Computed values

crystal  symmetry  functional  rms displacement of Lu along the a axis at 298 K [angstrom]  r.m.s. amplitude of vibration of lutetium parallel to the b axis at 298 K [angstrom]  rms displacement of Lu along c at 298 K [angstrom]  rms displacement of Bi along the a axis at 298 K [angstrom]  r.m.s. amplitude of vibration of bismuth parallel to the b axis at 298 K [angstrom]  rms displacement of Bi along c at 298 K [angstrom]
LuBiO4  C2/c  r2SCAN meta-GGA  0.066  0.067  0.069  0.061  0.069  0.057